Calculated properties

ordered IrSb2.25As0.75 (R3), start: r²SCAN, carriers: holes by G0W0 from r²SCAN, with spin-orbit coupling where it matters, at 300 K → G0W0 hole density-of-states effective mass 0.10 m_0
SrIn2P2 (P63/mmc), start: r²SCAN, carriers: holes by G0W0 from r²SCAN, with spin-orbit coupling where it matters, at 300 K → G0W0 hole density-of-states effective mass 0.31 m_0
ZnSiAs2 (P-42c), start: r²SCAN, carriers: holes by G0W0 from r²SCAN, with spin-orbit coupling where it matters, at 300 K → G0W0 hole density-of-states effective mass 0.33 m_0
ilmenite-type ZnTiO3 (R-3) by G0W0 from r²SCAN, with spin-orbit coupling where it matters, at 300 K → G0W0 hole density-of-states effective mass 6.17 m_0
ZnAl2S4 (Fd-3m) by G0W0 from r²SCAN, with spin-orbit coupling where it matters, at 300 K → G0W0 hole density-of-states effective mass 5.68 m_0
SrIn2AsP (P-3m1) by G0W0 from r²SCAN, with spin-orbit coupling where it matters, at 300 K → G0W0 hole density-of-states effective mass 0.26 m_0
ZnB2S4 (I-4) by G0W0 from r²SCAN, with spin-orbit coupling where it matters, at 300 K → G0W0 hole density-of-states effective mass 1.82 m_0
chalcopyrite CdGeP2 by G0W0 from r²SCAN, with spin-orbit coupling where it matters, at 300 K → G0W0 hole density-of-states effective mass 0.33 m_0
MgAs2O4 (P42/mbc), start: r²SCAN, carriers: holes by G0W0 from r²SCAN, with spin-orbit coupling where it matters, at 300 K → G0W0 hole density-of-states effective mass 4.59 m_0